Q: What does GGA-PBEsol give for Cr1 Pd2 (space group Fmmm, orthorhombic)?
A: The density of states within about 0.4 eV of the Fermi level is 0.860 states/eV per atom, the shear modulus (Hill average) is 91.07 GPa, the Young's modulus (Hill average) is 234.9 GPa, the highest zone-centre vibration of the computed cell is 275.3 cm⁻¹, the largest spin moment on one atom is 2.422 μB and the Poisson's ratio (Hill average) is 0.289.

Q: What does LDA (VWN) give for Mo1 Ta7 (space group Cmmm, orthorhombic)?
A: The density of states within about 0.2 eV of the Fermi level is 1.196 states/eV per atom.

Task: estimate the r²SCAN result for Y8Si5C (space group I-4) (+1.2% biaxial strain in the (001) plane) (remark: without LO-TO splitting).
Answer: highest zone-center phonon frequency 350 cm-1

Q: What does r²SCAN give for ordered Ba$_{0.2}$Sr$_{0.8}$ (space group R-3m, rhombohedral)?
A: The formation energy is 0.0 eV/atom.

Q: What does HSE give for B2 In1 Ti2 (space group Cmmm, orthorhombic)?
A: The density of states within about 0.2 eV of the Fermi level is 0.299 states/eV per atom.

Q: What does r²SCAN give for Al2SnTe (space group I-42d)?
A: The formation energy is -0.2 eV/atom.

Task: estimate the r2SCAN+D3(BJ) result for Mo1 Re2 S3 Se2 Te1 (space group Cm, monoclinic).
Answer: formation energy -0.5 eV/atom

Q: What does HSE give for Al2 Ga1 Zr1 (space group I4/mmm, tetragonal)?
A: The density of states within about 0.2 eV of the Fermi level is 0.257 states/eV per atom, the mean Fermi velocity is 8.065 10⁵ m/s, the shear modulus (Hill average) is 88.51 GPa, the Young's modulus (Hill average) is 209.4 GPa, the elastic constant C11 is 198.6 GPa and the elastic constant C12 is 100.8 GPa.